First-principles data

Q: What does DD-PBE0 on HSE06 geometries give for substitutional O on the C site (O_C) in β-carborundum (3C, charge state +1, S = 1/2, approximately T_d symmetry) (remark: the cell is far too small for this state)?
A: The net spin on all the C atoms is 0.20 electrons, the net spin on all the O atoms is 0.02 electrons and the net spin on all the Si atoms is 0.78 electrons.